At the DFT-r2SCAN level, the (101) surface plane of orthorhombic MoScGe (space group Pnma) (remark: on (101), next to Mo and Sc) shows a DFT-r2SCAN energy of side-by-side H2 dissociation products of -1.73 eV. According to DFT-r2SCAN, the (100) surface plane of tetragonal Ga2MgSc (space group P4/mmm) (remark: on the MgGa side of (100), next to Ga) has a DFT-r2SCAN energy of side-by-side H2 dissociation products of -0.10 eV. At the DFT-r2SCAN level, the (11-20) surface plane of trigonal In2MgNd3 (space group P-3m1) (remark: on (11−20), next to In, Mg and Nd) shows a DFT-r2SCAN energy of side-by-side H2 dissociation products of -1.53 eV. According to DFT-r2SCAN, the (001) surface plane of orthorhombic Ta3ZrB4 (space group Pmm2) (remark: on the Ta side of (001), next to Ta) has a DFT-r2SCAN energy of side-by-side H2 dissociation products of -2.08 eV and a transition-state energy ETS for dissociative adsorption of H2 (r²SCAN) of -0.65 eV. At the DFT-r2SCAN level, the (010) surface plane of monoclinic LaYO4 (space group Cm) (remark: on (010), next to O and Y) shows a DFT-r2SCAN energy of side-by-side H2 dissociation products of -0.26 eV. At the DFT-r2SCAN level, the (110) surface plane of pyrochlore Ru2Hg2O7 (remark: on the second side of (110), next to Hg and O) shows a DFT-r2SCAN energy of side-by-side H2 dissociation products of -1.01 eV. At the DFT-r2SCAN level, the (20-1) surface plane of monoclinic ZnIr3La6 (space group P21/m) (remark: on (20−1), next to La and Zn) shows a DFT-r2SCAN energy of side-by-side H2 dissociation products of -1.03 eV. At the DFT-r2SCAN level, the (0001) surface of InRu2O6 (space group P-3m1) (remark: on (0001), next to In and O) shows a DFT-r2SCAN energy of side-by-side H2 dissociation products of -1.54 eV. According to DFT-r2SCAN, the (10-11) surface plane of rhombohedral Au12Pd5Ca2 (space group R-3m) (remark: on (10−11), next to Au and Pd) has a DFT-r2SCAN energy of side-by-side H2 dissociation products of -0.63 eV. According to DFT-r2SCAN, the (10-13) surface of Zr2NbB6 (space group P6/mmm) (remark: on (10−13), next to B, Nb and Zr) has a DFT-r2SCAN energy of side-by-side H2 dissociation products of -1.47 eV. At the DFT-r2SCAN level, the (-113) surface of Ag2Al13 (space group P-1) (remark: on (−113), next to Al) shows a DFT-r2SCAN energy of side-by-side H2 dissociation products of 0.49 eV. At the DFT-r2SCAN level, the (131) surface plane of orthorhombic Fe2Ti4As3 (space group Amm2) (remark: on the FeAs side of (131), next to Fe and Ti) shows a DFT-r2SCAN energy of side-by-side H2 dissociation products of -1.52 eV. According to DFT-r2SCAN, the (11-22) surface plane of hexagonal Sn3Zr5O (space group P63/mcm) (remark: on (11−22), next to Zr) has a DFT-r2SCAN energy of side-by-side H2 dissociation products of -2.29 eV. According to DFT-r2SCAN, the (11-21) surface plane of hexagonal CdCaGe (space group P-62m) (remark: on the CaGe side of (11−21), next to Ca, Cd and Ge) has a DFT-r2SCAN energy of side-by-side H2 dissociation products of -0.62 eV. According to DFT-r2SCAN, the (010) surface plane of orthorhombic Ga4NiCa (space group Cmcm) (remark: on (010), next to Ga) has a DFT-r2SCAN energy of side-by-side H2 dissociation products of 0.02 eV. At the DFT-r2SCAN level, the (010) surface of CoTh3Te2 (space group Cmcm) (remark: on the Th side of (010), next to Co) shows a DFT-r2SCAN energy of side-by-side H2 dissociation products of -1.66 eV. At the DFT-r2SCAN level, the (10-11) surface plane of rhombohedral GaFe8 (space group R-3) (remark: on (10−11), next to Fe and Ga) shows a DFT-r2SCAN energy of side-by-side H2 dissociation products of -0.64 eV. According to DFT-r2SCAN, the (100) surface plane of orthorhombic Cr2Ca3O7 (space group Cmc21) (remark: on (100), next to Ca and O) has a DFT-r2SCAN energy of side-by-side H2 dissociation products of 0.14 eV. At the DFT-r2SCAN level, the (210) surface plane of orthorhombic NiZrGe (space group Pnma) (remark: on (210), next to Ni and Zr) shows a DFT-r2SCAN energy of side-by-side H2 dissociation products of -1.00 eV. At the DFT-r2SCAN level, the (110) surface plane of half-Heusler AlLiSi (remark: on (110), next to Al, Li and Si) shows a DFT-r2SCAN energy of side-by-side H2 dissociation products of -0.24 eV. According to DFT-r2SCAN, the (100) surface plane of orthorhombic Zn5K2As4 (space group Cmcm) (remark: on (100), next to As and Zn) has a DFT-r2SCAN energy of side-by-side H2 dissociation products of 0.20 eV. At the DFT-r2SCAN level, the (010) surface plane of orthorhombic ZnTi3N (space group Cmcm) (remark: on (010), next to Ti) shows a DFT-r2SCAN energy of side-by-side H2 dissociation products of -1.36 eV. According to DFT-r2SCAN, the (010) surface plane of monoclinic AgS2 (space group P21/c) (remark: on (010), next to Ag and S) has a DFT-r2SCAN energy of side-by-side H2 dissociation products of 0.53 eV. According to DFT-r2SCAN, the (001) surface plane of α-Zn2BaAs2 (remark: on (001), next to As, Ba and Zn) has a DFT-r2SCAN energy of side-by-side H2 dissociation products of -0.30 eV.